Crystal & Space group & Case & lab value & Functional & Remark & Phonon contribution to the basal-plane electrical resistivity at room temperature [uOhm cm] & c-axis electron-phonon resistivity at room temperature [uOhm cm] & Electron-phonon coupling strength λ & Mean free path of electrons at room temperature [nm] \\
\hline
ScAl$_{2}$ & P6$_{3}$/mmc & - & - & r2SCAN meta-GGA & - & 16.91 & 15.26 & 0.247 & 9.535 \\
tantalum heminitride (Ta$_{2}$N) & P$\bar{3}$1m & - & Ta2N (hexagonal, P63/mmc): resistivity 263 μΩ cm; Ta2N (phase not stated): resistivity 263 μΩ cm (293 K) & r2SCAN meta-GGA & - & 40.95 & 19.32 & 0.410 & 6.051 \\
CaHfPt$_{2}$ & P4/mmm & on the lattice of CaHfNi2 & - & r2SCAN meta-GGA & - & 9.863 & 13.31 & 0.315 & 10.62 \\
TaHfMoRh & P4mm & on the lattice of TaNbMoRh & - & r2SCAN meta-GGA & - & 13.50 & 25.53 & 0.210 & 15.81 \\
TaNi$_{2}$Cu & I$\bar{4}$m2 & - & - & r2SCAN meta-GGA & - & 56.58 & 264.9 & 1.132 & 3.116 \\
hcp elemental rhodium & P6$_{3}$/mmc & - & Rh (Fm-3m): resistivity 4.5 μΩ cm (273 to 373 K), resistivity 4.5 μΩ cm (electrical conductivity), electron–phonon coupling constant 0.27 (empirical, from tunnelling, Tc and specific heat) & r2SCAN meta-GGA & - & 10.83 & 7.181 & 0.543 & 4.753 \\
copper (Cu) & - & -2% uniaxial strain along [001] & unstrained Cu (Fm-3m): resistivity 1.68 μΩ cm (bulk), electron–phonon coupling constant 0.08 (femtosecond pump-probe reflectivity); unstrained Cu (fcc, Fm-3m): resistivity 1.7 μΩ cm (293 K) & DFT (PBEsol) & - & 1.638 & 1.654 & 0.119 & 41.10 \\
LuCoBN & P4/nmm & on the lattice of YCoBN & - & DFT (PBEsol) & - & 14.00 & 15.19 & 0.117 & 20.56 \\
La2Ni2SiP & P-6m2 & - & - & r2SCAN meta-GGA & - & 29.67 & 489.2 & 0.297 & 5.840 \\
Ti2VSn & P4/mmm & - & - & r2SCAN meta-GGA & - & 47.47 & 52.27 & 0.590 & 2.940 \\
CaY2AlO & P4/mmm & - & - & r2SCAN meta-GGA & - & 26.44 & 34.30 & 0.224 & 8.763 \\
ZrNbSiC & P63mc & on the lattice of ZrNbAlC & - & DFT (PBEsol) & - & 20.27 & 55.13 & 0.537 & 5.493 \\
Nb$_{4}$Ti$_{3}$Mo$_{2}$ & P$\bar{3}$m1 & on the lattice of Nb4W3Mo2 & - & DFT (PBEsol) & doubtful & 59.42 & 51.73 & 1.250 & 1.439 \\
Ir$_{2}$Si$_{3}$ & P$\bar{3}$m1 & on the lattice of Co2Si3 & - & r2SCAN meta-GGA & - & 14.98 & 22.65 & 0.346 & 12.61 \\
CaMg$_{2}$Ag$_{4}$ & I4/mmm & - & - & r2SCAN meta-GGA & - & 8.537 & 8.794 & 0.277 & 15.60 \\
HfV$_{5}$ & P$\bar{3}$m1 & on the lattice of NbV5 & - & DFT (PBEsol) & doubtful & 91.15 & 70.21 & 1.768 & 0.907 \\